First-principles data

| crystal | space group | case | method | remark | result |
|---|---|---|---|---|---|
| BaMnFeAs2 | I-4m2 | (100) surface, 5.9 Å film | HSE03 | - | magnetic moment per atom 1.32 μB per atom |
| Y2CoZn | Fm-3m | neutral Zn-on-Y antisite (ZnY), 32-atom supercell, referenced to the pure elements | GGA-PBEsol | doubtful: the cells may be in different spin or electronic states, so their differences needn't come from the stated change | formation energy E_f 1.12 eV |
| Y2Pd6B | R-3m | (0001) face, 18.5 Å thick layer | HSE | - | work function φ 4.28 eV |
| InSnBr3 | R-3 | (10-10) face, 8.9 Å thick layer | optPBE-vdW | - | theoretical bandgap energy 2.36 eV |